Within HSE06 on r2SCAN geometries, an In atom (with a share of the trapped electrons; neighbours O at 2.11, 2.15, 2.29 and 2.42 Å; nearest metal Zn at 2.61 Å; 2.18 Å from the defect) at an O vacancy holding one H (charge -1; as H on metal; the missing O was bonded to 1 In, 1 Ga and 1 Zn; nearest metals Zn at 1.5 Å, Ga at 1.9 Å, In at 2.2 Å, Zn at 2.7 Å and In at 3.1 Å) in low-density amorphous InGaZnO4 (5.24 g/cm³) (remark: such values missed their lab check, which had only other elements; a learned potential made the glass; metals trap two of the electrons, and in HSE06 such forms are almost never as stable as charge +1) is found to have an indium-115 quadrupolar coupling C_Q of -422 MHz and an EFG asymmetry parameter η of 0.30.

An In atom (bonded to 5 O; 3.66 Å from the defect) at an O vacancy holding two H (charge +2; as one H on metal and a hydroxyl; the missing O was bonded to 3 In; nearest metals In at 2.0 Å, In at 2.3 Å, In at 2.6 Å, In at 2.9 Å and In at 3.3 Å) in amorphous indium gallium zinc oxide with an atomic ratio of In:Ga:Zn = 5:1:6 was studied in HSE06 on r2SCAN geometries (remark: such values missed their lab check, which had only other elements; a learned potential made the glass), where its indium-115 quadrupolar coupling C_Q equals -237 MHz.